Calculations on filled skutterudite SrOs₄Sb₁₂ with r2SCAN yield an imaginary part of the interband dielectric function at 3 eV of 24 and an imaginary part of the interband dielectric function at 5 eV of 12.

With r2SCAN, we obtain for O4 Pa1 Pu1 in R-3m a volume of 13.6 Å3/atom.

Calculations on Cl8 Na5 Ti1 in Cmmm with r2SCAN+U+rVV10 yield a convex hull distance ΔE_hull of 5 meV atom⁻¹ and a theoretical density of 2.21 g/cm³.

Calculations on Au1 Sc2 Zn16 in R3m with r2SCAN yield a Sc 3d projected DOS at the Fermi level (states/eV per Sc atom) of 1.02, an Au 5d projected DOS at the Fermi level (states/eV per Au atom) of 0.052 and a Zn 3d projected DOS at the Fermi level (states/eV per Zn atom) of 0.006.

Calculations on Ca1 F6 Mg1 V1 in P-31c with r2SCAN+U shifted to the HSE06 gap yield a long-wavelength limit of the optical refractive index n∞ of 1.45, a clamped-ion dielectric permittivity ε(∞) of 2.10, a RI at 589 nm of 1.46, an optical birefringence (λ → ∞) of 0.008, a birefringence (λ = 589 nm) of 0.008 and an Abbe value of 85.

Calculations on Sr3AsN in C2/m with r2SCAN+rVV10 yield a 4s-projected electron count per As site in the occupied bands of 1.8, a band center ε_4s − E_VBM of occupied As states of -9.60 eV, a 4p-projected electron count per As site in the occupied bands of 4.9, a band center ε_4p − E_VBM of occupied As states of -1.56 eV, a 2p-projected electron count per N site in the occupied bands of 4.8 and a band center ε_2p − E_VBM of occupied N states of -1.46 eV.

With r2SCAN, we obtain for Ca2 Rh2 Sn1 in Immm (remark: metallic, and in good metals electrons carry most of the heat) a Pugh's ductility index (B/G) of 2.51, a longitudinal sound velocity of 4.48 km s⁻¹, a transverse sound velocity of 2.28 km s⁻¹, a vm of 2.56 km s⁻¹, a characteristic Debye temperature Θ of 272 K and a glass limit of κ_lat of 0.64 W m-1 K-1.

Calculations on As6 Ca5 Ge2 in Pbam with r2SCAN yield an EF-referenced center of mass of the occupied As 4p partial DOS of -2.28 eV.

Calculations on Co7Sb2O12 in C2 with r2SCAN+U yield an elastic tensor component C44 of 54.7 GPa, an elastic tensor component C55 of 50.6 GPa, an elastic tensor component C66 of 60.6 GPa, an elastic tensor component C15 of 16.7 GPa, an elastic tensor component C25 of -18.1 GPa and an elastic tensor component C35 of -2.6 GPa.

Calculations on Cr3 Ga1 Ta2 in R-3m with r2SCAN yield a plasma energy of 4.31 eV, a r.m.s. Fermi speed of 4.10 ×10⁵ m/s, a figure of merit ρ0λ of 11.3 ×10⁻¹⁶ Ω m², a lowest free-carrier plasma energy of 4.24 eV, an ωp,max of 4.35 eV and a resistivity–mean free path product along the best axis of 10.8 ×10⁻¹⁶ Ω m².

With HSE06, we obtain for Ga1 La1 O4 Sr1 in Cmcm a computed band-gap energy of 4.83 eV.

Calculations on Au3 Ru1 Sc4 in P4/mmm with r2SCAN yield a worst-axis ρ0λ of 14.1 ×10⁻¹⁶ Ω m².

Calculations on Al3 Pt2 Sr1 in C2/m with r2SCAN yield a lightness (L*) of 84, a CIELAB a* (+ red, − green) of -2, a b* of 17 and a chroma (C*ab) of 17.

Calculations on Ta2VFe in P4/mmm with r2SCAN yield a spontaneous magnetization of 0.007 T and a spin polarization at EF of 13 %.

With r2SCAN, we obtain for Hf3 Ni1 Sb2 Ti3 in P-62m a 5s-projected electron count per Sb site in the occupied bands of 1.5, an EF-referenced center of mass of the occupied Sb 5s partial DOS of -10.56 eV, a 5p-projected electron count per Sb site in the occupied bands of 3.7 and an EF-referenced center of mass of the occupied Sb 5p partial DOS of -3.96 eV.

With r2SCAN+U+rVV10, we obtain for As2 F13 Fe1 H3 O1 in Pnma an EFG Vzz (Fe) of 10.9 ×10²¹ V/m², an electric field gradient asymmetry η at the iron nucleus of 0.19, an EFG Vzz (O) of -16.9 ×10²¹ V/m², an electric field gradient asymmetry η at the oxygen nucleus of 0.03, a magnitude of CQ(O) of 10.5 MHz and a highest ν_NQR(O) of 3.14 MHz.

Calculations on Pd1 S4 Se2 V2 in C2/m with r2SCAN+rVV10 yield a lightness (L*) of 70, a CIELAB a* (+ red, − green) of 1, a b* of 0.00 and a chroma (C*ab) of 1.

Calculations on F1 K3 Te1 in Pm-3m with HSE06 yield a computed band-gap energy of 3.48 eV.

Calculations on Mn1 Rh1 Si1 in P-62m with r2SCAN yield a shortest Rh–Si distance of 2.40 Å and a shortest Mn–Si distance of 2.59 Å.

Calculations on Na₂Cd(SO₄)₂·4H₂O in P2₁/c with r2SCAN yield a ∂Eg/∂p of 105 meV/GPa, a computed change in band gap per unit volumetric strain of -3.69 eV, a computed slope of the minimum direct gap vs. ln(V/V0) of -3.89 eV and a B of 35.2 GPa.

Calculations on Ge2 La5 Ru3 in I2₁3 with r2SCAN yield a ΔEf of -0.58 eV/atom.

Calculations on Ag1 Ca1 Sr1 Zn1 in F-43m with r2SCAN yield a reflection dip wavelength λ_dip of 560 nm and a minimum reflectance of the dip of 33 %.

With r2SCAN, we obtain for Ca2 Pd1 Zn1 in P4/mmm an average Bader volume of Ca of 14.4 Å^3, an average Bader volume of Pd of 33.0 Å^3 and an average Bader volume of Zn of 29.3 Å^3.

Calculations on Hf3 S8 Sb1 in R-3m with r2SCAN+rVV10 yield a density of electronic states at εF of 0.14 per eV per atom.